Q: What does HSE06 ΔSCF on r²SCAN+rVV10 geometries give for a surface Al atom (bonded to H and 3 N; 1.9 Å below the adsorbate-free surface's top heavy atom) beside intact adsorbed SiH4 on AlN(0001) slab with three F adatoms per four first-layer Al atoms (adsorbed at a surface density of 1.00 × 10¹⁴ per cm²) (remark: its lab check passed, but had no case like this; the slab has an unscreened polarization field; the slab's own field lowers the top's lines by roughly 0.55 eV against the substrate's; its calibration, in a metal, may not carry over; a bond of the surface opens)?
A: The Al 2p3/2 core-level binding energy (CLBE, from the surface's pre-adsorption vacuum level, aligned to one measured peak) is 80.34 eV.